{"formula": "gaseous AlMe3(NMe3)", "case": "name: trimethyl(trimethylamine)aluminium", "xc": "binary-encounter-Bethe (BEB) theory on Hartree-Fock orbitals with an ωB97M-V threshold", "remark": "this method missed its lab check", "peak total electron-impact ionization cross section [Å²]": 22.8}
{"formula": "gaseous GaMe2(OAc)", "case": "name: (acetato)dimethylgallium", "xc": "binary-encounter-Bethe (BEB) theory on G0W0 levels//ωB97X-D3(BJ)", "remark": "this method missed its lab check", "peak total electron-impact ionization cross section [Å²]": 17.2}
{"formula": "gaseous Zr(SiCl3)Cl3", "case": "name: trichloro(trichlorosilyl)zirconium", "xc": "binary-encounter-Bethe (BEB) theory on G0W0 levels//ωB97X-D3(BJ)", "remark": "not checked against measurements", "peak total electron-impact ionization cross section [Å²]": 27.1, "electron energy at the peak of the ionization cross section [eV]": 68}
{"formula": "gaseous In(OMe)3", "case": "name: trimethoxoindium", "xc": "binary-encounter-Bethe (BEB) theory on Hartree-Fock orbitals with an ωB97M-V threshold", "remark": "this method missed its lab check", "peak total electron-impact ionization cross section [Å²]": 17.4}